Simulation summary

Q: What does LAK on r²SCAN geometries give for an O atom (bonded to 2 Ga and 1 Zn; 3.72 Å from the defect) (the higher in coupling of 2 such) at interstitial H (charge +1; as a hydroxyl; nearest metals Zn at 2.4 Å, Zn at 2.6 Å, Zn at 2.9 Å, In at 2.9 Å and In at 3.4 Å) in amorphous In-Ga-Zn-O (In:Ga:Zn = 1:1:2) (remark: such values missed their lab check; a learned potential made the glass)?
A: The ¹⁷O NMR quadrupolar coupling parameter C_Q is 5.50 MHz.

Task: estimate the r²SCAN result for an O atom (bonded to 4 Zn; 3.52 Å from the defect) at an O vacancy (charge +2; the missing O was bonded to 4 Zn; nearest metals Zn at 2.0 Å, Zn at 2.4 Å, Zn at 2.4 Å, Zn at 2.5 Å and Zn at 3.2 Å) in amorphous In-Zn-O with In:Zn = 1:5 (remark: such values missed their lab check; a learned potential made the glass; includes a lasting rearrangement of the glass).
Answer: ¹⁷O NMR quadrupolar coupling parameter C_Q -2.45 MHz and EFG asymmetry parameter η 0.25

Q: What does LAK on r²SCAN geometries give for an O atom (bonded to 2 In, 1 Ga and 1 Zn at 1.95 to 2.29 Å) in reduced-density amorphous InGaZnO₄ (ρ = 4.75 g cm⁻³) (melt-quench model no. 4, without defects) (remark: such values missed their lab check; a learned potential made the glass)?
A: The ¹⁷O NMR quadrupolar coupling parameter C_Q is 3.08 MHz.

Q: What does r²SCAN give for an O atom (bonded to 3 Ga and 1 Zn; 3.43 Å from the defect) at an O vacancy holding one H (charge +1; as H on metal; the missing O was bonded to 2 Ga and 1 Zn; nearest metals Ga at 1.7 Å, Zn at 1.9 Å, Ga at 2.1 Å, Ga at 2.9 Å and In at 3.5 Å) in amorphous In-Ga-Zn-O (In:Ga:Zn = 1:3:2) (remark: such values missed their lab check; a learned potential made the glass)?
A: The ¹⁷O NMR quadrupolar coupling parameter C_Q is -1.54 MHz and the EFG asymmetry parameter η is 0.51.

Q: What does HSE06 on r²SCAN geometries give for an O atom (bonded to 3 Ga at 1.87 to 2.01 Å) in amorphous In-Ga-Zn-O (In:Ga:Zn = 3:1:2) (melt-quench model no. 3, without defects) (remark: such values missed their lab check; a learned potential made the glass)?
A: The ¹⁷O NMR quadrupolar coupling parameter C_Q is 5.25 MHz.

Q: What does LAK on r²SCAN geometries give for an O atom (bonded to 3 Ga at 1.82 to 2.16 Å) in amorphous In-Ga-Zn-O (In:Ga:Zn = 2:2:1) (melt-quench model no. 7, without defects) (remark: such values missed their lab check; a learned potential made the glass)?
A: The ¹⁷O NMR quadrupolar coupling parameter C_Q is 4.47 MHz.

Q: What does LAK on r²SCAN geometries give for an O atom (bonded to 2 In, 1 Ga and 1 Zn; 2.73 Å from the defect) at interstitial H (charge -1; as H on metal; nearest metals In at 1.7 Å, Zn at 2.8 Å, In at 3.1 Å, Ga at 3.2 Å and Ga at 3.2 Å) in amorphous In-Ga-Zn oxide (In:Ga:Zn = 3:2:1) (remark: such values missed their lab check; a learned potential made the glass; usually not the lowest form at this charge)?
A: The ¹⁷O NMR quadrupolar coupling parameter C_Q is -3.16 MHz.

Task: estimate the LAK on r²SCAN geometries result for an O atom (bonded to 4 Zn; 3.84 Å from the defect) at interstitial H (charge -1; as a hydroxyl; nearest metals Zn at 2.4 Å, Zn at 2.5 Å, Ga at 2.8 Å, Ga at 2.9 Å and Zn at 2.9 Å) in amorphous In-Ga-Zn oxide (In:Ga:Zn = 1:3:6) (remark: such values missed their lab check; a learned potential made the glass; it may ionize in a larger cell; metals trap two of the electrons, and in HSE06 such forms are almost never as stable as charge +1).
Answer: ¹⁷O NMR quadrupolar coupling parameter C_Q -2.17 MHz

Task: estimate the HSE06 on r²SCAN geometries result for an O atom (bonded to 1 In and 2 Ga at 1.92 to 2.09 Å) in amorphous In-Ga-O with In:Ga = 1:2 (melt-quench model no. 1, without defects) (remark: such values missed their lab check; a learned potential made the glass).
Answer: ¹⁷O NMR quadrupolar coupling parameter C_Q 3.89 MHz

Q: What does HSE06 on r²SCAN geometries give for an O atom (bonded to 1 In and 2 Zn; to 1 In and 3 Zn without the defect; 2.85 Å from the defect) at interstitial H (charge +1; as a hydroxyl; nearest metals Zn at 2.4 Å, Zn at 2.6 Å, In at 2.7 Å, In at 2.9 Å and Zn at 3.0 Å) in amorphous In-Ga-Zn-O (In:Ga:Zn = 5:1:6) (remark: such values missed their lab check; a learned potential made the glass; the sign means little, as η is near 1)?
A: The ¹⁷O NMR quadrupolar coupling parameter C_Q is -3.01 MHz.

Task: estimate the HSE06 on r²SCAN geometries result for an O atom (bonded to 2 In and 2 Zn; 2.80 Å from the defect) at an O vacancy (charge +2; the missing O was bonded to 2 In and 1 Ga; nearest metals In at 2.2 Å, Ga at 2.7 Å, Zn at 2.7 Å, In at 2.7 Å and Zn at 3.0 Å) in amorphous In-Ga-Zn-O (In:Ga:Zn = 2:1:1) (remark: such values missed their lab check; a learned potential made the glass).
Answer: ¹⁷O NMR quadrupolar coupling parameter C_Q -2.79 MHz

Task: estimate the LAK on r²SCAN geometries result for an O atom (bonded to 3 Ga; 2.81 Å from the defect) at interstitial H (charge -1; as H on metal; nearest metals Ga at 1.6 Å, Ga at 2.1 Å, Ga at 3.0 Å, Ga at 3.1 Å and Zn at 3.3 Å) in amorphous Ga-Zn-O with Ga:Zn = 5:1 (remark: such values missed their lab check; a learned potential made the glass; usually not the lowest form at this charge; includes a lasting rearrangement of the glass).
Answer: ¹⁷O NMR quadrupolar coupling parameter C_Q 4.88 MHz

Task: estimate the LAK on r²SCAN geometries result for an O atom (bonded to 3 In and 1 Zn; 3.21 Å from the defect) at an O vacancy holding two H (charge 0; as two H on metals; the missing O was bonded to 4 In; nearest metals In at 2.3 Å, In at 2.6 Å, In at 2.6 Å, In at 2.8 Å and Zn at 3.0 Å) in amorphous In-Zn-O with In:Zn = 1:2 (remark: such values missed their lab check; a learned potential made the glass).
Answer: ¹⁷O NMR quadrupolar coupling parameter C_Q 2.44 MHz

Q: What does HSE06 on r²SCAN geometries give for an O atom (bonded to 2 Ga and 2 Zn; 2.58 Å from the defect) at an O vacancy holding one H (charge -1; as H on metal; the missing O was bonded to 3 Ga; nearest metals Ga at 1.8 Å, Ga at 2.4 Å, Ga at 2.5 Å, Ga at 2.6 Å and Zn at 3.0 Å) in amorphous Ga-Zn-O with Ga:Zn = 2:1 (remark: such values missed their lab check; a learned potential made the glass; metals trap two of the electrons, and in HSE06 such forms are almost never as stable as charge +1)?
A: The ¹⁷O NMR quadrupolar coupling parameter C_Q is 2.73 MHz.

Task: estimate the r²SCAN result for an O atom (bonded to 2 In and 2 Ga; to 1 In and 2 Ga without the defect; 3.48 Å from the defect) at interstitial H (charge -1; as a hydroxyl; nearest metals Ga at 2.3 Å, In at 2.6 Å, Ga at 2.7 Å, In at 3.0 Å and Ga at 3.5 Å) in amorphous In-Ga oxide (In:Ga = 2:1) (remark: such values missed their lab check; a learned potential made the glass; it may ionize in a larger cell; metals trap two of the electrons, and in HSE06 such forms are almost never as stable as charge +1; includes a lasting rearrangement of the glass; the sign means little, as η is near 1).
Answer: ¹⁷O NMR quadrupolar coupling parameter C_Q 2.97 MHz and EFG asymmetry parameter η 0.97

Task: estimate the LAK on r²SCAN geometries result for an O atom (of a hydroxyl; neighbours Ga at 2.07 Å (which has 5 O), In at 2.23 Å (6 O), In at 2.25 Å (5 O); H at 0.978 Å; 0.98 Å from the defect) at interstitial H (charge +1; as a hydroxyl; nearest metals Ga at 2.5 Å, In at 2.7 Å, Zn at 2.7 Å, In at 2.9 Å and Ga at 2.9 Å) in amorphous In-Ga-Zn-O (In:Ga:Zn = 1:2:1) (remark: such values missed their lab check; a learned potential made the glass).
Answer: ¹⁷O NMR quadrupolar coupling parameter C_Q -6.18 MHz and EFG asymmetry parameter η 0.26

Task: estimate the HSE06 on r²SCAN geometries result for an O atom (bonded to 4 In at 2.07 to 2.20 Å) in amorphous In-Zn-O with In:Zn = 5:1 (melt-quench model no. 1, without defects) (remark: such values missed their lab check; a learned potential made the glass).
Answer: ¹⁷O NMR quadrupolar coupling parameter C_Q -3.06 MHz

Task: estimate the r²SCAN result for an O atom (bonded to 3 In and 1 Zn; 3.75 Å from the defect) at an O vacancy holding two H (charge +2; as one H on metal and a hydroxyl; the missing O was bonded to 1 In and 2 Zn; nearest metals Zn at 1.9 Å, In at 2.2 Å, Zn at 2.4 Å, In at 3.1 Å and Zn at 3.6 Å) in amorphous In-Ga-Zn-O (In:Ga:Zn = 2:1:3) (remark: such values missed their lab check; a learned potential made the glass).
Answer: ¹⁷O NMR quadrupolar coupling parameter C_Q -2.04 MHz and EFG asymmetry parameter η 0.64

Task: estimate the HSE06 on r²SCAN geometries result for an O atom (bonded to 1 In and 3 Zn at 1.93 to 2.22 Å) in amorphous In-Zn oxide (In:Zn = 2:1) (defect-free, quenched sample 1) (remark: such values missed their lab check; a learned potential made the glass).
Answer: ¹⁷O NMR quadrupolar coupling parameter C_Q -2.58 MHz

Task: estimate the r²SCAN result for an O atom (bonded to 2 In and 2 Zn; 2.48 Å from the defect) at an O vacancy holding one H (charge +1; as H on metal; the missing O was bonded to 3 In and 1 Zn; nearest metals In at 2.1 Å, In at 2.3 Å, Zn at 2.4 Å, In at 2.7 Å and Zn at 3.1 Å) in amorphous In-Ga-Zn oxide (In:Ga:Zn = 4:2:3) (remark: such values missed their lab check; a learned potential made the glass).
Answer: ¹⁷O NMR quadrupolar coupling parameter C_Q 3.88 MHz and EFG asymmetry parameter η 0.35

Task: estimate the r²SCAN result for an O atom (bonded to 2 Ga and 2 Zn; 3.03 Å from the defect) at an O vacancy holding one H (charge -1; as H on metal; the missing O was bonded to 2 Ga and 1 Zn; nearest metals Ga at 1.6 Å, Ga at 1.7 Å, Zn at 2.1 Å, Zn at 2.6 Å and Zn at 3.5 Å) in amorphous Ga-Zn-O with Ga:Zn = 1:2 (remark: such values missed their lab check; a learned potential made the glass; metals trap two of the electrons, and in HSE06 such forms are almost never as stable as charge +1; the sign means little, as η is near 1).
Answer: ¹⁷O NMR quadrupolar coupling parameter C_Q 1.38 MHz and EFG asymmetry parameter η 0.94

Task: estimate the r²SCAN result for an O atom (bonded to 2 In and 2 Zn; 2.44 Å from the defect) at interstitial H (charge -1; as H on metal; nearest metals Zn at 1.7 Å, In at 1.7 Å, Zn at 2.5 Å, In at 3.1 Å and In at 3.3 Å) in amorphous In-Ga-Zn oxide (In:Ga:Zn = 5:1:3) (remark: such values missed their lab check; a learned potential made the glass; usually not the lowest form at this charge).
Answer: ¹⁷O NMR quadrupolar coupling parameter C_Q 2.50 MHz and EFG asymmetry parameter η 0.39

Task: estimate the r²SCAN with semicore states result for an O atom (bonded to 3 In and 1 Ga at 1.98 to 2.26 Å) in amorphous In-Ga oxide (In:Ga = 3:1) (defect-free, quenched sample 4) (remark: such values missed their lab check; a learned potential made the glass).
Answer: ¹⁷O NMR quadrupolar coupling parameter C_Q 2.12 MHz

Q: What does LAK on r²SCAN geometries give for an O atom (bonded to 4 In; 3.58 Å from the defect) at an O vacancy holding one H (charge +1; as H on metal; the missing O was bonded to 3 In; nearest metals In at 2.3 Å, In at 2.7 Å, In at 2.8 Å, In at 2.8 Å and In at 3.6 Å) in amorphous In₂O₃ (remark: such values missed their lab check; a learned potential made the glass)?
A: The ¹⁷O NMR quadrupolar coupling parameter C_Q is -1.86 MHz.